Within TASK, tin on the magnesium site (Sn_Mg) in magnesium acetylide (P42/mnm) (site fraction 1/8) is found to have a computed maximum gap around the Fermi energy of 1.760 eV and a computed occupied-unoccupied gap of 0.889 eV.

A neutral vacancy on the tellurium sublattice (V_Te) (site 1 of 4) in ordered Mg0.125Cd0.875Se0.375Te0.625 (Cm) (32-site supercell) was studied in r2SCAN0, where its computed maximum gap around the Fermi energy equals 2.533 eV and its computed occupied-unoccupied gap equals 2.533 eV.

Within HSE, Y2C3N6 (R-3c) is found to have a computed maximum gap around the Fermi energy of 5.249 eV and a computed occupied-unoccupied gap of 5.249 eV.

Within HSE, a neutral H interstitial in Ta2O5 (Cmcm) (42-atom cell) is found to have a computed maximum gap around the Fermi energy of 4.546 eV and a computed occupied-unoccupied gap of 0.000 eV. Measurements on Ta2O5 (phase not stated) find a band gap of 4.0 eV (n-type).

The neutral rubidium self-interstitial (Rb_i) in cubic rubidium nickel fluoride (30-site supercell) was studied in SOGGA11, where its computed maximum gap around the Fermi energy equals 1.075 eV and its computed occupied-unoccupied gap equals 0.000 eV.

Within GGA-PBEsol, P substituting for Cu in 2H-CuAlO2 (P63/mmc) (1 in 8) (remark: doubtful: the moment doesn't fit the electron count, so bands are partly filled on this k-mesh) is found to have a computed maximum gap around the Fermi energy of 0.783 eV and a computed occupied-unoccupied gap of 0.000 eV.

Within HSE, cobalt on the lithium site (Co_Li) in ilmenite LN (12.5% Co doping) (remark: doubtful) is found to have a computed maximum gap around the Fermi energy of 1.611 eV. As measured, undoped LiNbO3 (R3c) has an optical gap of 3.78 eV.

Neutral sulfur on the arsenic site (S_As) in keutschite (AgCu2AsS4) (40-site supercell) was studied in HSE (remark: doubtful), where its computed maximum gap around the Fermi energy equals 0.555 eV.

Within GGA-PBEsol, barium on the potassium site (Ba_K) in KLa2TaO6 (R3) (site fraction 1/4) is found to have a computed maximum gap around the Fermi energy of 3.351 eV and a computed occupied-unoccupied gap of 0.000 eV.

Within GGA-PBEsol, BaPbHf2O6 (Amm2) is found to have a computed maximum gap around the Fermi energy of 3.658 eV and a computed occupied-unoccupied gap of 3.658 eV.

IrGeSe (P-1) was studied in r²SCAN, where its computed maximum gap around the Fermi energy equals 1.012 eV and its computed occupied-unoccupied gap equals 1.012 eV.

Within HSE, Pb5SnTe6 (P-3m1) is found to have a computed maximum gap around the Fermi energy of 1.029 eV and a computed occupied-unoccupied gap of 1.029 eV.

Al6P3As2Sb (Cm) was studied in DD-RSH-CAM, where its computed maximum gap around the Fermi energy equals 1.583 eV and its computed occupied-unoccupied gap equals 1.583 eV.

Within HSE, vanadium on the niobium site in rhombohedral perovskite potassium niobium oxide (14.3% V doping) is found to have a computed maximum gap around the Fermi energy of 3.854 eV and a computed occupied-unoccupied gap of 3.854 eV.

CuZn2P2O8 (P-1) was studied in DD-r2SCANH (remark: doubtful), where its computed maximum gap around the Fermi energy equals 5.633 eV.

Within r²SCAN, neutral chlorine on the gold site (Cl_Au) in gold oxychloride (R-3) (36-site supercell) is found to have a computed maximum gap around the Fermi energy of 1.310 eV and a computed occupied-unoccupied gap of 1.310 eV.